Task: estimate the hybrid DFT (HSE06) result for the Li-Nb-Co-Al compound LiNbCoAl (F-43m).
Answer: calculated direct band gap 1.587 eV and median photon energy of the optical transitions 2.857 eV

Task: estimate the MACE-MPA-0 (machine-learned potential) result for CsIBr (Cm) (Cm-type order, 25% pairs of dissimilar atoms).
Answer: relative energy taking the Cm atomic ordering with 100% unlike-species pairs as zero 16.59 meV/atom

Q: What does B3LYP give for stannite-type ZnCu2SiTe4?
A: The calculated direct band gap is 1.462 eV.
As measured, ZnCu2SiTe4 (I-42m) has a band gap of 1.47 eV (stannite, 300 K, direct).

Task: estimate the GFN1-xTB (tight binding) result for B7N4P3 (I-4m2) (uniaxial strain ε = +3% along [100]).
Answer: directional harmonic mean hole mass ⟨1/mh*⟩⁻¹ 0.528 m0, E_strain 11.38 meV/atom and uniaxial stress (tension positive) 14.27 GPa

Q: What does DFT-PBEsol give for ZrPtNi3Pd (Cm) (Cm order with 42% unlike pairs)?
A: The mean atomic volume is 13.4 A^3/atom.

Q: What does DFT (r2SCAN) give for CaGeC2O6 (R-3)?
A: The mean atomic volume is 12.2 A^3/atom.

Q: What does B1WC give for AlGa2N2P (Imm2) (+0.5% biaxial strain parallel to (010))?
A: The calculated VBM–CBM gap is 1.14 eV.

Q: What does DFT-PBEsol give for the Sc-Ag-Cu-Zn compound Sc4AgCu2Zn (R-3m) (remark: without LO-TO splitting)?
A: The maximum zone-center phonon frequency (no LO-TO splitting) is 229 1/cm.

Q: What does DFT (r2SCAN) give for scandium indium oxide (ScInO3) (Pmn21)?
A: The ΔHf is -2.65 eV per atom.

Q: What does Stillinger-Weber (force field) give for Cd4Hg2S3Se3 (P3m1)?
A: The bulk modulus B0 is 59 GPa.

Q: What does DFT (r2SCAN) give for barium titanium oxide (BaTiO3) (Amm2) (strained +4.5% in shear between [010] and [100])?
A: The E_strain is 10.20 meV/atom and the shear stress component is 5.577 GPa.

Task: estimate the SevenNet-l3i5 (machine-learned potential) result for copper titanium fluoride (CuTiF6) (I4/m).
Answer: lowest q = 0 optical phonon frequency ν_opt (minus sign if imaginary) -35.64 1/cm